MeOH adsorbed on bare cubic TaN(100), distorted, 0.65 intact molecules per nm²; rev-vdW-DF2 (remark: the thin slab distorts; the surface is metastable, as it has a lower form); min. d(O–Ta), adsorbate O to surface Ta: 2.25 angstrom
O<sub>2</sub> on clean Ta(110), coverage 0.81 per nm², reacted: split into 2 × O (on Ta), 1 O-O bond opened; vdW-DF2; min. d(O–Ta), adsorbate O to surface Ta: 2.07 angstrom